DFT results

When Li3AsSSe3 [#8] is calculated with GGA-PBEsol, the mean distance from the Li site to its 4 nearest neighbours is 2.514 Å.

We ran r2SCAN-L on the Rh-Pd-In compound RhPdIn2 [#123] (initially P4/mmm, polymorph 1) and found that its energy of formation is -0.46 eV per atom.

When La2Ir3NiP4 (lanthanum iridium nickel phosphide) [#115] (+3.6% [110]/[001] shear strain) is calculated with HSE (remark: doubtful: the cells may differ in a second way, such as a distortion that only some of them made, so their differences needn't come from the stated change), the density of states within about 0.2 eV of the Fermi level is 0.337 states/eV per atom.

We ran HSE on La3LuSc2O9 [P3m1] (-2% biaxial strain in the (0001) plane) and found that its volume is 13.8 Å³ per atom.